Computed values

[r²SCAN+rVV10] C₁₂H₁₂Cl₂N₂Zn (No. 11): C 2p orbital occupancy per atom = 2.8, VBM-referenced center of mass of the occupied C 2p partial DOS = -4.59 eV, Cl 3p orbital occupancy per atom = 5.7, VBM-referenced center of mass of the occupied Cl 3p partial DOS = -1.01 eV
[r2SCAN meta-GGA] La2Au4Ge3Sb (P-4m2): Sb 5p orbital occupancy per atom = 3.4, centroid of the occupied Sb 5p PDOS (E_F = 0) = -3.85 eV
[r2SCAN meta-GGA] RhIr (No. 123): Rh 4d orbital occupancy per atom = 8.1, centroid of the occupied Rh 4d PDOS (E_F = 0) = -3.43 eV, Ir 5d orbital occupancy per atom = 7.8, centroid of the occupied Ir 5d PDOS (E_F = 0) = -3.70 eV
[r²SCAN+rVV10] C₁₄H₁₀AgN₅O₃S₂ (No. 13): Ag 4d orbital occupancy per atom = 9.8, VBM-referenced center of mass of the occupied Ag 4d partial DOS = -1.64 eV, C 2p orbital occupancy per atom = 2.7, VBM-referenced center of mass of the occupied C 2p partial DOS = -5.53 eV, O 2p orbital occupancy per atom = 4.5, VBM-referenced center of mass of the occupied O 2p partial DOS = -3.44 eV
[r2SCAN meta-GGA] Ga2AlCrSe6 (C2/c): Se 4p orbital occupancy per atom = 4.5, VBM-referenced center of mass of the occupied Se 4p partial DOS = -2.90 eV
[r2SCAN meta-GGA] Tl₂Pb₂Ge₂O₇ (No. 164): Pb 6p orbital occupancy per atom = 1.2, VBM-referenced center of mass of the occupied Pb 6p partial DOS = -2.51 eV, Ge 4s orbital occupancy per atom = 0.5, VBM-referenced center of mass of the occupied Ge 4s partial DOS = -7.15 eV, Ge 4p orbital occupancy per atom = 1.0, VBM-referenced center of mass of the occupied Ge 4p partial DOS = -4.01 eV
[r2SCAN meta-GGA] NaLi3Ge2 (Pnma): Ge 4s orbital occupancy per atom = 1.5, centroid of the occupied Ge 4s PDOS (E_F = 0) = -8.26 eV, Ge 4p orbital occupancy per atom = 3.6, centroid of the occupied Ge 4p PDOS (E_F = 0) = -2.18 eV
[r2SCAN meta-GGA] ScCu₅Ga₇ (No. 44): Sc 3d orbital occupancy per atom = 2.0, centroid of the occupied Sc 3d PDOS (E_F = 0) = -2.08 eV, Cu 3d orbital occupancy per atom = 9.7, centroid of the occupied Cu 3d PDOS (E_F = 0) = -3.90 eV, Ga 4s orbital occupancy per atom = 1.1, centroid of the occupied Ga 4s PDOS (E_F = 0) = -6.92 eV
[r2SCAN meta-GGA] Rh₂AuAl₈ (No. 12): Rh 4d orbital occupancy per atom = 8.5, centroid of the occupied Rh 4d PDOS (E_F = 0) = -3.26 eV, Au 5d orbital occupancy per atom = 9.5, centroid of the occupied Au 5d PDOS (E_F = 0) = -6.04 eV, Al 3p orbital occupancy per atom = 2.1, centroid of the occupied Al 3p PDOS (E_F = 0) = -4.16 eV
[r2SCAN meta-GGA] Nb₄MoSb₄ (No. 87): Sb 5p orbital occupancy per atom = 3.3, centroid of the occupied Sb 5p PDOS (E_F = 0) = -3.37 eV
[r²SCAN+U] NaAg₂CuCl₆ (No. 1): Ag 4d orbital occupancy per atom = 9.7, VBM-referenced center of mass of the occupied Ag 4d partial DOS = -2.71 eV, Cu 3d orbital occupancy per atom = 9.4, VBM-referenced center of mass of the occupied Cu 3d partial DOS = -3.97 eV, Cl 3p orbital occupancy per atom = 5.6, VBM-referenced center of mass of the occupied Cl 3p partial DOS = -2.66 eV
[r²SCAN+rVV10] Rb₂AgCrSe₄ (No. 70): Rb 4p orbital occupancy per atom = 6.0, centroid of the occupied Rb 4p PDOS (E_F = 0) = -10.81 eV, Ag 4d orbital occupancy per atom = 9.7, centroid of the occupied Ag 4d PDOS (E_F = 0) = -3.96 eV, Cr 3d orbital occupancy per atom = 5.0, centroid of the occupied Cr 3d PDOS (E_F = 0) = -2.53 eV
[r²SCAN+U] Fe₃(P₂O₇)₂ (No. 14): Fe 3d orbital occupancy per atom = 5.8, VBM-referenced center of mass of the occupied Fe 3d partial DOS = -5.97 eV, P 3p orbital occupancy per atom = 1.1, VBM-referenced center of mass of the occupied P 3p partial DOS = -7.01 eV, O 2p orbital occupancy per atom = 5.1, VBM-referenced center of mass of the occupied O 2p partial DOS = -4.60 eV
[r2SCAN meta-GGA] Cs₂U₃O₈(TeO₃)₂ (No. 2): Cs 5p orbital occupancy per atom = 6.0, VBM-referenced center of mass of the occupied Cs 5p partial DOS = -6.36 eV, U 6d orbital occupancy per atom = 1.7, VBM-referenced center of mass of the occupied U 6d partial DOS = -3.33 eV, U 5f orbital occupancy per atom = 2.6, VBM-referenced center of mass of the occupied U 5f partial DOS = -1.85 eV
[r2SCAN meta-GGA] CaY2Mg2 (Cmcm): Y 4d orbital occupancy per atom = 2.4, centroid of the occupied Y 4d PDOS (E_F = 0) = -0.93 eV
[r2SCAN meta-GGA] Sr₂Ga₂Ge (No. 12): Ga 4s orbital occupancy per atom = 1.3, centroid of the occupied Ga 4s PDOS (E_F = 0) = -6.35 eV, Ga 4p orbital occupancy per atom = 2.6, centroid of the occupied Ga 4p PDOS (E_F = 0) = -2.23 eV, Ge 4s orbital occupancy per atom = 1.3, centroid of the occupied Ge 4s PDOS (E_F = 0) = -8.94 eV
[r2SCAN meta-GGA] ThMn₄Al₈ (No. 139): Al 3p orbital occupancy per atom = 2.2, centroid of the occupied Al 3p PDOS (E_F = 0) = -3.69 eV
[r2SCAN meta-GGA] Pd₂AuIn₂ (No. 36): In 5p orbital occupancy per atom = 2.1, centroid of the occupied In 5p PDOS (E_F = 0) = -3.73 eV
[r²SCAN+rVV10] Cs₃TaCl₇ (No. 127): Cs 5p orbital occupancy per atom = 6.0, VBM-referenced center of mass of the occupied Cs 5p partial DOS = -8.78 eV, Ta 5d orbital occupancy per atom = 3.4, Cl 3p orbital occupancy per atom = 5.5, VBM-referenced center of mass of the occupied Cl 3p partial DOS = -4.22 eV
[r2SCAN meta-GGA] Ni3S8 (R-3): Ni 3d orbital occupancy per atom = 8.5, centroid of the occupied Ni 3d PDOS (E_F = 0) = -2.87 eV, S 3p orbital occupancy per atom = 4.3, centroid of the occupied S 3p PDOS (E_F = 0) = -4.30 eV
[r²SCAN+rVV10] PbSn₂I₆ (No. 166): Pb 6s orbital occupancy per atom = 2.0, VBM-referenced center of mass of the occupied Pb 6s partial DOS = -7.32 eV, Pb 6p orbital occupancy per atom = 1.6, Sn 5s orbital occupancy per atom = 2.0, VBM-referenced center of mass of the occupied Sn 5s partial DOS = -5.38 eV, Sn 5p orbital occupancy per atom = 1.7
[r2SCAN meta-GGA] MgSc₂HfS₆ (No. 146): Sc 3d orbital occupancy per atom = 1.6, Hf 5d orbital occupancy per atom = 2.5, S 3p orbital occupancy per atom = 4.9, VBM-referenced center of mass of the occupied S 3p partial DOS = -2.16 eV
[r2SCAN meta-GGA] RbO3 (P21): Rb 4p orbital occupancy per atom = 6.0, VBM-referenced center of mass of the occupied Rb 4p partial DOS = -9.51 eV, O 2p orbital occupancy per atom = 4.0, VBM-referenced center of mass of the occupied O 2p partial DOS = -3.81 eV
[r2SCAN meta-GGA] Zr₅Ga₂Sn (No. 140): Sn 5s orbital occupancy per atom = 1.3, centroid of the occupied Sn 5s PDOS (E_F = 0) = -8.00 eV, Sn 5p orbital occupancy per atom = 3.1, centroid of the occupied Sn 5p PDOS (E_F = 0) = -2.66 eV
[r2SCAN meta-GGA] PdPt5P (P4/mmm): Pd 4d orbital occupancy per atom = 9.3, centroid of the occupied Pd 4d PDOS (E_F = 0) = -2.80 eV, Pt 5d orbital occupancy per atom = 8.9, centroid of the occupied Pt 5d PDOS (E_F = 0) = -3.44 eV, P 3p orbital occupancy per atom = 3.3, centroid of the occupied P 3p PDOS (E_F = 0) = -6.81 eV
[r2SCAN meta-GGA] Ca₃AuSn₂ (No. 123): Au 5d orbital occupancy per atom = 9.8, centroid of the occupied Au 5d PDOS (E_F = 0) = -4.69 eV, Sn 5s orbital occupancy per atom = 1.7, centroid of the occupied Sn 5s PDOS (E_F = 0) = -7.10 eV, Sn 5p orbital occupancy per atom = 3.5, centroid of the occupied Sn 5p PDOS (E_F = 0) = -1.94 eV
[r2SCAN meta-GGA] ScIn₇ (No. 225): Sc 3d orbital occupancy per atom = 1.8, centroid of the occupied Sc 3d PDOS (E_F = 0) = -1.61 eV, In 5s orbital occupancy per atom = 1.2, centroid of the occupied In 5s PDOS (E_F = 0) = -4.85 eV, In 5p orbital occupancy per atom = 1.9, centroid of the occupied In 5p PDOS (E_F = 0) = -3.59 eV
[r2SCAN meta-GGA] Ta₄Rh₅Ir (No. 2): Ta 5d orbital occupancy per atom = 3.8, centroid of the occupied Ta 5d PDOS (E_F = 0) = -3.13 eV, Rh 4d orbital occupancy per atom = 8.2, centroid of the occupied Rh 4d PDOS (E_F = 0) = -3.23 eV, Ir 5d orbital occupancy per atom = 7.9, centroid of the occupied Ir 5d PDOS (E_F = 0) = -3.67 eV
[r²SCAN+rVV10] Rb₂HgPtBr₆ (No. 225): Br 4p orbital occupancy per atom = 5.5, centroid of the occupied Br 4p PDOS (E_F = 0) = -3.37 eV
[r2SCAN meta-GGA] AgSiTeO₆ (No. 15): Ag 4d orbital occupancy per atom = 9.4, VBM-referenced center of mass of the occupied Ag 4d partial DOS = -2.53 eV, Si 3p orbital occupancy per atom = 0.8, VBM-referenced center of mass of the occupied Si 3p partial DOS = -5.48 eV, Te 5s orbital occupancy per atom = 0.8, VBM-referenced center of mass of the occupied Te 5s partial DOS = -10.32 eV
[r2SCAN meta-GGA] NbFe₃Ni₁₂ (No. 123): Nb 4d orbital occupancy per atom = 4.4, centroid of the occupied Nb 4d PDOS (E_F = 0) = -3.68 eV, Fe 3d orbital occupancy per atom = 6.5, centroid of the occupied Fe 3d PDOS (E_F = 0) = -3.88 eV, Ni 3d orbital occupancy per atom = 8.8, centroid of the occupied Ni 3d PDOS (E_F = 0) = -2.44 eV
[r²SCAN+rVV10] C₁₄H₁₆CdN₂O₆ (No. 14): N 2p orbital occupancy per atom = 3.5, VBM-referenced center of mass of the occupied N 2p partial DOS = -3.98 eV, H 1s orbital occupancy per atom = 0.6, VBM-referenced center of mass of the occupied H 1s partial DOS = -5.72 eV, Cd 4d orbital occupancy per atom = 10, VBM-referenced center of mass of the occupied Cd 4d partial DOS = -5.95 eV